{"compound": "Ni2AgIn2", "space_group": "P-3m1", "method": "DFT (r2SCAN)", "average DOS within approximately ±0.2 eV of the Fermi level [states/eV per atom]": 0.499}
{"compound": "orthorhombic La-Ir-Al compound LaIrAl", "space_group": "Pnma", "method": "vdW-DF-cx", "average DOS within approximately ±0.4 eV of the Fermi level [states/eV per atom]": 0.608}
{"compound": "SSb2SeTe", "system": "neutral selenium monovacancy in a sheet, 20-atom cell", "method": "TASK", "remark": "doubtful", "electron affinity [eV]": 3.94}
{"compound": "trigonal thallium zirconium fluoride Tl2ZrF6", "space_group": "P-3m1", "system": "(10-10) surface, 10.5 Å film", "method": "vdW-DF3-opt2", "remark": "doubtful: it includes the strain energy of another functional's geometry", "specific surface energy [J m-2]": 0.21}